DFT results

Crystal & System & Method & Remark & Result \\
\hline
wet etching of the B-O bond of [B(OH)3-OSiH3]⁻ by HF (cluster model of borosilicate glass) & dissociative route in 1 M etchant with 3 extra explicit solvent waters & ωB97M-V/SMD//B3LYP-D4 & this method missed its lab check & Gibbs energy change ΔG for forming the prereaction complex from the separated reactants at 25 °C 2.1 kJ/mol; Gibbs free energy of the 1st TS referenced to reactants at infinite separation, B–O bond cleavage, T = 25 °C 20.4 kJ/mol; G_rel of the intermediate (bond cleaved without replacement, T = 25 °C, isolated reactants as zero) -24.1 kJ/mol; Gibbs free energy change ΔG on going from the separated reactants to the second TS (B–F bond formation) at 25 °C 8.7 kJ/mol; relative Gibbs energy of the post-reaction complex (25 °C, separated reactants as zero) -10.4 kJ/mol \\
aqueous oxidation of the Si-As bond of SiH2(OH)-AsH2 (a cluster model of arsenic-doped silicon) by ClO⁻ & oxidation by a one-step mechanism, 1 mol dm⁻³ etchant, 3 explicit water molecules added & LC-ωPBE-D3(BJ)/SMD//B3LYP-D4 & this method missed its lab check & Gibbs energy change ΔG for forming the prereaction complex from the separated reactants at 25 °C 18.2 kJ/mol; Gibbs energy of the transition state relative to the separated reactants (Si-O forms, As-O forms, Si-As breaks and O-Cl breaks, 25 °C) 40.7 kJ/mol; relative Gibbs energy of the post-reaction complex (25 °C, separated reactants as zero) -341.8 kJ/mol \\
the aqueous cleavage of the Si-N bond of Si(OSiH3)3-NHSiH3 (a cluster model of silicon oxynitride) by H2PO4⁻ & 3 further explicit waters, etchant at 1 mol/L, associative path & ωB97M-V/C-PCM//B3LYP-D4 & this method missed its lab check & Gibbs energy change ΔG for forming the prereaction complex from the separated reactants at 25 °C 30.5 kJ/mol; ΔG‡(TS1) vs. separated reactants (Si–O formation, 25 °C) 39.6 kJ/mol; ΔG for forming the first intermediate, an adduct, from the separate reactants at 25 °C 31.2 kJ/mol; TS2 free energy vs. free reactants (2 H transfers, 25 °C) 68.0 kJ/mol; ΔG(separated reactants → adduct Int2) at 25 °C 16.6 kJ/mol; TS3 free energy vs. free reactants (Si-N bond rupture, 25 °C) 27.9 kJ/mol \\
Si-H bond of Si(SiH3)F2-H, a model cluster for silicon, oxidized by aqueous H2O2 in the presence of F⁻ & microsolvated by 3 additional waters, 1 M etchant with its components preassociated, oxidation via a stepwise route & ωB97M-V/SMD//B3LYP-D4 & this method missed its lab check & Gibbs energy change ΔG for forming the prereaction complex from the separated reactants at 25 °C 14.7 kJ/mol; first transition-state free energy with respect to infinitely separated reactants (silicon–oxygen bond formation and hydrogen transfer, 25 °C) 24.1 kJ/mol; Gibbs energy of the addition intermediate at 25 °C measured from the isolated reactants 3.1 kJ/mol; Gibbs energy of the second transition state relative to the separated reactants (Si-F forms, H-O forms, Si-H breaks, O-O breaks and H transfer, 25 °C) 63.4 kJ/mol; relative Gibbs energy of the post-reaction complex (25 °C, separated reactants as zero) -475.4 kJ/mol \\
reaction of F⁻(aq) with the low-k SiOCH model cluster Si(OH)3-CH3 that breaks the Si–C bond & no explicit water beyond the model, etchant concentration 1 mol·L⁻¹, associative mechanism & ωB97M-V/C-PCM//B3LYP-D4 & this method missed its lab check; with so few waters the separated reactants lie too high, so the etchant seems too reactive & Gibbs energy change ΔG for forming the prereaction complex from the separated reactants at 25 °C -32.1 kJ/mol; ΔG‡(TS1) vs. separated reactants (Si–F formation, 25 °C) -4.1 kJ/mol; Gibbs energy of the addition intermediate at 25 °C measured from the isolated reactants -18.8 kJ/mol; ΔG‡(TS2) with respect to the separated reactants for Si–C scission with H transfer at 25 °C 80.8 kJ/mol; relative Gibbs energy of the post-reaction complex (25 °C, separated reactants as zero) -101.1 kJ/mol \\
water attack on cluster-modeled CdS (Cd(OH)(H2O)2-SH) with Cd-S bond rupture in aqueous solution & +3 explicit H2O, pure H2O, hydrolysis & r²SCAN-D4/SMD//B3LYP-D4 & this method missed its lab check; includes the metal's uptake of water; the metal may hold too few waters & Gibbs energy change ΔG for forming the prereaction complex from the separated reactants at 25 °C -15.4 kJ/mol; relative Gibbs free energy of the Cd–S cleavage TS at 25 °C (separated reactants = 0) 46.9 kJ/mol; relative Gibbs energy of the post-reaction complex (25 °C, separated reactants as zero) 46.2 kJ/mol \\
acidic Si–O hydrolysis (cluster: Si(OH)F2-OSiH3, model for: SiO2, etchant: aq. H3O⁺) & no explicit water beyond the model, etchant concentration 1 mol·L⁻¹, associative mechanism & ωB97M-V/C-PCM//B3LYP-D4 & this method missed its lab check; with so few waters the separated reactants lie too high, so the etchant seems too reactive & Gibbs energy change ΔG for forming the prereaction complex from the separated reactants at 25 °C 8.7 kJ/mol; first transition-state free energy with respect to infinitely separated reactants (silicon–oxygen bond formation and hydrogen transfer, 25 °C) 77.1 kJ/mol; Gibbs energy of the addition intermediate at 25 °C measured from the isolated reactants 42.6 kJ/mol; ΔG(separated reactants → TS2) for Si–O bond cleavage with transfer of hydrogen at 25 °C 81.3 kJ/mol; relative Gibbs energy of the post-reaction complex (25 °C, separated reactants as zero) 30.9 kJ/mol \\
Si-Si bond-breaking attack of HF2⁻(aq) on the SiH(SiH3)2-SiH3 cluster model of silicon & explicit solvation by 6 further H2O, 1 mol dm⁻³ etchant, by an associative mechanism & LC-ωPBE-D3(BJ)/SMD//B3LYP-D4 & this method missed its lab check & Gibbs energy change ΔG for forming the prereaction complex from the separated reactants at 25 °C 33.1 kJ/mol; ΔG‡(TS1) vs. separated reactants (Si–F formation, 25 °C) 83.4 kJ/mol; ΔG for forming the first intermediate, an adduct, from the separate reactants at 25 °C 75.7 kJ/mol; Gibbs free energy change at 25 °C from the separated reactants to the second intermediate, with the bond broken and a new group bonded to the central atom 129.2 kJ/mol; free energy of the third transition state (2 hydrogen transfers) relative to the isolated reactants at 25 °C 132.2 kJ/mol; relative Gibbs energy of the post-reaction complex (25 °C, separated reactants as zero) -29.4 kJ/mol \\
acidic Cd–Te hydrolysis (cluster: Cd(OH)(H2O)2-TeH, model for: CdTe, etchant: aq. H3O⁺) & 1 M etchant, +3 explicit H2O, hydrolytic cleavage & LC-ωPBE-D3(BJ)/SMD//B3LYP-D4 & this method missed its lab check; a structure keeps a stray imaginary mode; includes the metal's uptake of water; the metal may hold too few waters & Gibbs energy change ΔG for forming the prereaction complex from the separated reactants at 25 °C -41.7 kJ/mol; transition-state free energy relative to infinitely separated reactants at 25 °C (Cd–O bond forms as Cd–Te bond breaks) 7.7 kJ/mol; relative Gibbs energy of the post-reaction complex (25 °C, separated reactants as zero) -8.5 kJ/mol \\
cleavage of the Hf–O bond by HF in water for the Hf(OH)3-OHf(OH)3 cluster model of HfO2 & no further explicit waters, etchant at 1 mol/L, a path on which the metal first binds the new group & ωB97M-V/C-PCM//B3LYP-D4 & this method missed its lab check; includes the metal's uptake of water; the metal may hold too few waters; forms with a further bridge, which can be much lower, were left out & Gibbs energy change ΔG for forming the prereaction complex from the separated reactants at 25 °C -13.7 kJ/mol; first transition-state free energy with respect to infinitely separated reactants (hafnium–fluorine bond formation and hydrogen transfer, 25 °C) -11.7 kJ/mol; ΔG(INT1) at 25 °C relative to separated reactants (scissile bond intact, incoming non-water ligand coordinated to the metal) -96.9 kJ/mol; ΔG‡(TS2, H transfer) measured from the separated reactants at 25 °C -24.2 kJ/mol; Gibbs free energy of the second intermediate (bond intact, new non-water ligand on the metal) relative to the separated reactants at 25 °C -66.7 kJ/mol; relative Gibbs energy of the post-reaction complex (25 °C, separated reactants as zero) -4.1 kJ/mol \\
the aqueous cleavage of the Si-Ge bond of Si(GeH3)2(OH)-GeH3 (a cluster model of SiGe) by HF with H3O⁺ & 3 further explicit waters, etchant at 1 mol/L, its parts already together, associative path & PBE0-D3(BJ)/SMD//B3LYP-D4 & this method missed its lab check & Gibbs energy change ΔG for forming the prereaction complex from the separated reactants at 25 °C 13.4 kJ/mol; first transition-state free energy with respect to infinitely separated reactants (silicon–fluorine bond formation and hydrogen transfer, 25 °C) 46.8 kJ/mol; ΔG for forming the first intermediate, an adduct, from the separate reactants at 25 °C 42.6 kJ/mol; ΔG(separated reactants → TS2) for Si–Ge bond cleavage with transfer of hydrogen at 25 °C 109.9 kJ/mol; Gibbs free energy change at 25 °C from the separated reactants to the second intermediate, with the bond broken and a new group bonded to the central atom 91.5 kJ/mol; relative Gibbs energy of the post-reaction complex (25 °C, separated reactants as zero) -54.6 kJ/mol \\
aqueous cleavage of the Si-Ge bond of Si(OH)2-Ge on an edge of a ten-atom cage cut from silicon and capped with H, as on a (100) face, with Si elsewhere (a cluster model of SiGe) by OH⁻ & explicit solvation by 3 further H2O, 1 mol dm⁻³ etchant, by an associative mechanism & PBE0-D3(BJ)/SMD//B3LYP-D4 & this method missed its lab check & Gibbs energy change ΔG for forming the prereaction complex from the separated reactants at 25 °C -27.2 kJ/mol; ΔG‡(TS1) vs. separated reactants (Si–O formation, 25 °C) 39.5 kJ/mol; ΔG for forming the first intermediate, an adduct, from the separate reactants at 25 °C -1.8 kJ/mol; Gibbs free energy change at 25 °C from the separated reactants to the second intermediate, with the bond broken and a new group bonded to the central atom -54.0 kJ/mol; free energy of the H-transfer transition state TS3 relative to the isolated reactants at 25 °C -27.3 kJ/mol; relative Gibbs energy of the post-reaction complex (25 °C, separated reactants as zero) -78.4 kJ/mol \\
Sc–O bond rupture upon HF2⁻ attack on the Sc-silicate model compound Sc(OH)2(H2O)-OSi(OH)3 in aqueous media & explicit solvation by 3 further H2O, 1 mol dm⁻³ etchant, mechanism in which the metal first coordinates the new ligand & PBE0-D3(BJ)/SMD//B3LYP-D4 & this method missed its lab check; includes the metal's uptake of water; the metal may hold too few waters; forms with a further bridge, which can be much lower, were left out & Gibbs energy change ΔG for forming the prereaction complex from the separated reactants at 25 °C -58.5 kJ/mol; ΔG‡(TS1) vs. separated reactants (Sc–F formation, 25 °C) -29.1 kJ/mol; ΔG(INT1) at 25 °C relative to separated reactants (scissile bond intact, incoming non-water ligand coordinated to the metal) -83.7 kJ/mol; Gibbs free energy change ΔG on going from the separated reactants to the second TS (Sc–F bond formation) at 25 °C -56.9 kJ/mol; Gibbs free energy of the second intermediate (bond intact, new non-water ligand on the metal) relative to the separated reactants at 25 °C -101.9 kJ/mol; free energy of the third transition state (2 hydrogen transfers) relative to the isolated reactants at 25 °C -84.8 kJ/mol \\
aqueous cleavage of the Si-O bond of Si(OSi(OH)3)F2-OSi(OH)3 (a cluster model of SiO2) by water (helped by H3PO4) & explicit solvation by 3 further H2O, 1 mol dm⁻³ etchant, by an associative mechanism & PBE0-D3(BJ)/SMD//B3LYP-D4 & this method missed its lab check & Gibbs energy change ΔG for forming the prereaction complex from the separated reactants at 25 °C -12.9 kJ/mol; ΔG‡(TS1) vs. separated reactants (Si–O formation, 25 °C) 31.3 kJ/mol; ΔG for forming the first intermediate, an adduct, from the separate reactants at 25 °C 26.9 kJ/mol; ΔG‡(TS2, H transfer) measured from the separated reactants at 25 °C 43.3 kJ/mol; ΔG(separated reactants → adduct Int2) at 25 °C 32.3 kJ/mol; G(INT3, adduct) − G(separated reactants) at 25 °C 35.1 kJ/mol \\
aqueous cleavage of the Si-C bond of Si(OH)2-CH2 in the ring Si(OH)2CH2(SiH2CH2)2 (a cluster model of SiC or SiCO) by HF2⁻ & explicit solvation by 3 further H2O, 1 mol dm⁻³ etchant, by an associative mechanism & ωB97M-V/SMD//B3LYP-D4 & this method missed its lab check & Gibbs energy change ΔG for forming the prereaction complex from the separated reactants at 25 °C 16.2 kJ/mol; ΔG‡(TS1) vs. separated reactants (Si–F formation, 25 °C) 76.3 kJ/mol; Gibbs energy of the addition intermediate at 25 °C measured from the isolated reactants 54.9 kJ/mol; ΔG(TS2) vs. separated reactants (Si–C scission, 3 H transfers, 25 °C) 153.0 kJ/mol; relative Gibbs energy of the post-reaction complex (25 °C, separated reactants as zero) -77.2 kJ/mol \\
aqueous-phase OH⁻ attack cleaving the Zr–N linkage of the Zr(OH)3-NHZr(OH)3 cluster representing an oxidized zirconium nitride surface & 1 M etchant, +3 explicit H2O, hydrolytic cleavage & PBE0-D3(BJ)/SMD//B3LYP-D4 & this method missed its lab check; includes the metal's uptake of water; the metal may hold too few waters; forms with a further bridge, which can be much lower, were left out & Gibbs energy change ΔG for forming the prereaction complex from the separated reactants at 25 °C -149.2 kJ/mol; relative Gibbs energy of the post-reaction complex (25 °C, separated reactants as zero) -187.7 kJ/mol \\
SiH2(OH)–AsH2 cluster model of As-doped silicon with its Si–As bond cleaved by NH2O⁻ in aqueous solution & explicit solvation by 3 further H2O, 1 mol dm⁻³ etchant, by an associative mechanism & LC-ωPBE-D3(BJ)/SMD//B3LYP-D4 & this method missed its lab check & Gibbs energy change ΔG for forming the prereaction complex from the separated reactants at 25 °C -15.8 kJ/mol; ΔG‡(TS1) vs. separated reactants (Si–O formation, 25 °C) 18.1 kJ/mol; ΔG for forming the first intermediate, an adduct, from the separate reactants at 25 °C -9.4 kJ/mol; Gibbs free energy change at 25 °C from the separated reactants to the second intermediate, with the bond broken and a new group bonded to the central atom -20.0 kJ/mol; free energy of the H-transfer transition state TS3 relative to the isolated reactants at 25 °C -10.4 kJ/mol; relative Gibbs energy of the post-reaction complex (25 °C, separated reactants as zero) -67.3 kJ/mol \\
OH⁻ etching of the Si-H bond of the Si(CH3)3-H cluster (model for H-rich SiC or SiCO) in water & explicit solvation by 3 further H2O, 1 mol dm⁻³ etchant, by an associative mechanism & LC-ωPBE-D3(BJ)/SMD//B3LYP-D4 & this method missed its lab check & Gibbs energy change ΔG for forming the prereaction complex from the separated reactants at 25 °C 33.1 kJ/mol; ΔG‡(TS1) vs. separated reactants (Si–O formation, 25 °C) 87.0 kJ/mol; ΔG for forming the first intermediate, an adduct, from the separate reactants at 25 °C 77.2 kJ/mol; Gibbs energy of the Si–H cleavage transition state (TS2) at 25 °C measured from the reactants at infinite separation 84.6 kJ/mol; Gibbs free energy change at 25 °C from the separated reactants to the second intermediate, with the bond broken and a new group bonded to the central atom 37.6 kJ/mol; relative Gibbs energy of the post-reaction complex (25 °C, separated reactants as zero) -65.6 kJ/mol \\
the aqueous cleavage of the Si-O bond of Si(CH3)2-O in the ring Si(CH3)2O(SiH2O)3 (a cluster model of a low-k organosilicate) by OH⁻ & 3 further explicit waters, etchant at 1 mol/L, associative path & LC-ωPBE-D3(BJ)/SMD//B3LYP-D4 & this method missed its lab check & Gibbs energy change ΔG for forming the prereaction complex from the separated reactants at 25 °C 39.9 kJ/mol; ΔG‡(TS1) vs. separated reactants (Si–O formation, 25 °C) 74.3 kJ/mol; Gibbs energy of the addition intermediate at 25 °C measured from the isolated reactants 51.5 kJ/mol; Gibbs energy of the Si–O cleavage transition state (TS2) at 25 °C measured from the reactants at infinite separation 61.3 kJ/mol; relative Gibbs energy of the post-reaction complex (25 °C, separated reactants as zero) -1.1 kJ/mol \\
aqueous-phase Si–O bond scission in the SiO2 cluster model SiF3-OSiH3 by CH3COOH & explicit solvation by 3 further H2O, 1 mol dm⁻³ etchant, by an associative mechanism & PBE0-D3(BJ)/SMD//B3LYP-D4 & this method missed its lab check & Gibbs energy change ΔG for forming the prereaction complex from the separated reactants at 25 °C 29.4 kJ/mol; ΔG‡(TS1) vs. separated reactants (Si–O formation, 25 °C) 41.8 kJ/mol; ΔG for forming the first intermediate, an adduct, from the separate reactants at 25 °C 15.1 kJ/mol; Gibbs free energy change ΔG on going from the separated reactants to the second TS (Si–O bond formation) at 25 °C 36.4 kJ/mol; ΔG(separated reactants → adduct Int2) at 25 °C 20.9 kJ/mol; free energy of the third transition state (2 hydrogen transfers) relative to the isolated reactants at 25 °C 39.8 kJ/mol \\
Si–Si bond cleavage by water in the Si cluster model SiH2(SiH3)-SiH3 in the aqueous phase & 2 additional explicit water molecules, pure water, direct pathway without an adduct & LC-ωPBE-D3(BJ)/SMD//B3LYP-D4 & this method missed its lab check & Gibbs energy change ΔG for forming the prereaction complex from the separated reactants at 25 °C 22.8 kJ/mol; Gibbs energy of the transition state relative to the separated reactants (Si-O forming, Si-Si breaking and H transfer, 25 °C) 163.8 kJ/mol; relative Gibbs energy of the post-reaction complex (25 °C, separated reactants as zero) -33.0 kJ/mol \\
hydrolytic Si–N scission by the acid H3O⁺(aq) in a SiF3-NHSiH3 cluster representing silicon nitride & explicit solvation by 2 further H2O, 1 mol dm⁻³ etchant, by an associative mechanism & r²SCAN-D4/SMD//B3LYP-D4 & this method missed its lab check & Gibbs energy change ΔG for forming the prereaction complex from the separated reactants at 25 °C 32.6 kJ/mol; ΔG‡(TS1) vs. separated reactants (Si–O formation, 25 °C) 52.3 kJ/mol; ΔG for forming the first intermediate, an adduct, from the separate reactants at 25 °C 46.7 kJ/mol; ΔG‡(TS2, H transfer) measured from the separated reactants at 25 °C 41.1 kJ/mol; ΔG(separated reactants → adduct Int2) at 25 °C 0.8 kJ/mol; TS3 free energy referenced to the free reactants (Si-O bond making, 25 °C) 21.9 kJ/mol \\
attack of NH3 on Sn(CH3)(OH)2-OSn(OH)2CH3 (a cluster representing a tin-oxo resist) that breaks the Sn–O bond in water & explicit solvation by 3 further H2O, 1 mol dm⁻³ etchant, mechanism in which the metal first coordinates the new ligand & ωB97M-V/SMD//B3LYP-D4 & this method missed its lab check; includes the metal's uptake of water; the metal may hold too few waters; forms with a further bridge, which can be much lower, were left out & Gibbs energy change ΔG for forming the prereaction complex from the separated reactants at 25 °C -13.8 kJ/mol; ΔG‡(TS1) vs. separated reactants (Sn–N formation, 25 °C) 4.4 kJ/mol; Gibbs free energy of the intermediate (bond intact, new non-water ligand on the metal) relative to the separated reactants at 25 °C -32.5 kJ/mol; Gibbs energy of the Sn–O cleavage transition state (TS2) at 25 °C measured from the reactants at infinite separation -8.8 kJ/mol; relative Gibbs energy of the post-reaction complex (25 °C, separated reactants as zero) -13.5 kJ/mol \\
H3O⁺-mediated hydrolysis of the Si–O bond of the SiO_xN_y model cluster Si(OH)3-OSi(NH2)3 in water & explicit solvation by 3 further H2O, 1 mol dm⁻³ etchant, by an associative mechanism & ωB97M-V/C-PCM//B3LYP-D4 & this method missed its lab check & Gibbs energy change ΔG for forming the prereaction complex from the separated reactants at 25 °C -31.5 kJ/mol; free energy of activation from the separated reactants to the first transition state at 25 °C (Si–O bond formation with 2 hydrogen transfers) 47.4 kJ/mol; Gibbs energy of the addition intermediate at 25 °C measured from the isolated reactants 18.7 kJ/mol; Gibbs energy of the Si–O cleavage transition state (TS2) at 25 °C measured from the reactants at infinite separation 72.5 kJ/mol; relative Gibbs energy of the post-reaction complex (25 °C, separated reactants as zero) -6.2 kJ/mol \\
the aqueous cleavage of the Si-N bond of Si(CH3)3-NHSiH3 (a cluster model of SiCN) by OH⁻ with N(CH3)4⁺ & 3 further explicit waters, etchant at 1 mol/L, its parts already together, associative path & ωB97M-V/C-PCM//B3LYP-D4 & this method missed its lab check & Gibbs energy change ΔG for forming the prereaction complex from the separated reactants at 25 °C 37.7 kJ/mol; ΔG‡(TS1) vs. separated reactants (Si–O formation, 25 °C) 82.4 kJ/mol; Gibbs energy of the addition intermediate at 25 °C measured from the isolated reactants 82.9 kJ/mol; ΔG(separated reactants → TS2) for Si–N bond cleavage with transfer of hydrogen at 25 °C 87.7 kJ/mol; relative Gibbs energy of the post-reaction complex (25 °C, separated reactants as zero) -21.7 kJ/mol \\
the aqueous cleavage of the Zn-O bond of Zn(OH)(H2O)2-OZn(OH)(H2O)2 (a cluster model of an oxide of In, Ga, Zn or Sn, such as IGZO or ITO) by H3PO4 & 3 further explicit waters, etchant at 1 mol/L, a path on which the metal first binds the new group & LC-ωPBE-D3(BJ)/SMD//B3LYP-D4 & this method missed its lab check; includes the metal's uptake of water; the metal may hold too few waters; forms with a further bridge, which can be much lower, were left out & Gibbs energy change ΔG for forming the prereaction complex from the separated reactants at 25 °C -63.0 kJ/mol; ΔG‡(TS1) vs. separated reactants (Zn–O formation, 25 °C) -54.7 kJ/mol; Gibbs energy of the Zn–O cleavage transition state (TS2) at 25 °C measured from the reactants at infinite separation -48.0 kJ/mol; relative Gibbs energy of the post-reaction complex (25 °C, separated reactants as zero) -63.7 kJ/mol \\
the aqueous cleavage of the Ti-O bond of Ti(OH)2F-OTi(OH)3 (a cluster model of TiO2) by HCl & 3 further explicit waters, etchant at 1 mol/L, its parts already together, a path on which the metal first binds the new group & ωB97M-V/SMD//B3LYP-D4 & this method missed its lab check; includes the metal's uptake of water; the metal may hold too few waters; forms with a further bridge, which can be much lower, were left out & Gibbs energy change ΔG for forming the prereaction complex from the separated reactants at 25 °C -43.6 kJ/mol; ΔG‡(TS1) vs. separated reactants (Ti–Cl formation, 25 °C) -1.7 kJ/mol; Gibbs free energy of the intermediate (bond intact, new non-water ligand on the metal) relative to the separated reactants at 25 °C -35.8 kJ/mol; Gibbs energy of the Ti–O cleavage transition state (TS2) at 25 °C measured from the reactants at infinite separation -3.7 kJ/mol; relative Gibbs energy of the post-reaction complex (25 °C, separated reactants as zero) -19.3 kJ/mol \\
Si–O bond scission via acidic hydrolysis with H3O⁺(aq) in the SiF3–OB(OH)2 cluster model of borosilicate glass & explicit solvation by 3 further H2O, 1 mol dm⁻³ etchant, by an associative mechanism & ωB97M-V/SMD//B3LYP-D4 & this method missed its lab check; probably too high, as the hydronium must stay beside the bond & Gibbs energy change ΔG for forming the prereaction complex from the separated reactants at 25 °C 40.6 kJ/mol; ΔG‡(TS2, H transfer) measured from the separated reactants at 25 °C 57.7 kJ/mol; ΔG(separated reactants → adduct Int2) at 25 °C 55.5 kJ/mol; free energy of the H-transfer transition state TS3 relative to the isolated reactants at 25 °C 58.0 kJ/mol \\
Si–Si bond rupture in aqueous medium with NH3 as the etching species (silicon represented by the cluster Si(SiH3)2(OH)–SiH3) & explicit solvation by 3 further H2O, 1 mol dm⁻³ etchant, by an associative mechanism & LC-ωPBE-D3(BJ)/SMD//B3LYP-D4 & this method missed its lab check & Gibbs energy change ΔG for forming the prereaction complex from the separated reactants at 25 °C 17.8 kJ/mol; ΔG for forming the first intermediate, an adduct, from the separate reactants at 25 °C 60.0 kJ/mol; Gibbs free energy change at 25 °C from the separated reactants to the second intermediate, with the bond broken and a new group bonded to the central atom 119.7 kJ/mol; free energy of the H-transfer transition state TS3 relative to the isolated reactants at 25 °C 117.1 kJ/mol; relative Gibbs energy of the post-reaction complex (25 °C, separated reactants as zero) -22.9 kJ/mol \\
cleavage of the Si-C bond in SiF3-CH2OH by aqueous HF, a cluster model for as-deposited and plasma-treated low-k dielectrics & explicit solvation by 3 further H2O, 1 mol dm⁻³ etchant, by an associative mechanism & r²SCAN-D4/SMD//B3LYP-D4 & this method missed its lab check & Gibbs energy change ΔG for forming the prereaction complex from the separated reactants at 25 °C 18.7 kJ/mol; free energy of activation from the separated reactants to the first transition state at 25 °C (Si–F bond formation with 2 hydrogen transfers) 21.4 kJ/mol; Gibbs energy of the addition intermediate at 25 °C measured from the isolated reactants -12.7 kJ/mol; Gibbs energy of the second transition state relative to the separated reactants (Si-O forms, Si-C breaks and 3 H transfers, 25 °C) 100.2 kJ/mol; relative Gibbs energy of the post-reaction complex (25 °C, separated reactants as zero) -121.8 kJ/mol \\
oxidation of the Si–Ge bond in SiGe (modeled by the cluster Si(GeH3)2(OH)-GeH3) by H2O2 combined with NH3 in aqueous solution & microsolvated by 3 additional waters, 1 M etchant with its components preassociated, oxidation via a stepwise route & ωB97M-V/C-PCM//B3LYP-D4 & this method missed its lab check & Gibbs energy change ΔG for forming the prereaction complex from the separated reactants at 25 °C 17.1 kJ/mol; ΔG‡(TS1) vs. separated reactants (Si–O formation, 25 °C) 73.2 kJ/mol; Gibbs energy of the addition intermediate at 25 °C measured from the isolated reactants 30.3 kJ/mol; G(TS2) − G(separated reactants) at 25 °C (TS2: Ge–O formation, Si–Ge and O–O cleavage, H transfer) 58.1 kJ/mol; relative Gibbs energy of the post-reaction complex (25 °C, separated reactants as zero) -415.9 kJ/mol \\
aqueous oxidation of the Si-Si bond of Si(OH)3-SiH2CH3 (a cluster model of carbon-doped silicon) by HO2⁻ & with 3 extra water molecules treated explicitly, 1 mol L⁻¹ etchant, oxidation via a multistep mechanism & LC-ωPBE-D3(BJ)/SMD//B3LYP-D4 & this method missed its lab check & Gibbs energy change ΔG for forming the prereaction complex from the separated reactants at 25 °C -10.0 kJ/mol; ΔG‡(TS1) vs. separated reactants (Si–O formation, 25 °C) 36.0 kJ/mol; Gibbs energy of the addition intermediate at 25 °C measured from the isolated reactants 15.0 kJ/mol; free energy of the second transition state (Si–O bond forming, Si–Si and O–O bonds breaking, hydrogen transfer) with respect to the isolated reactants at 25 °C 53.5 kJ/mol; relative Gibbs energy of the post-reaction complex (25 °C, separated reactants as zero) -558.6 kJ/mol \\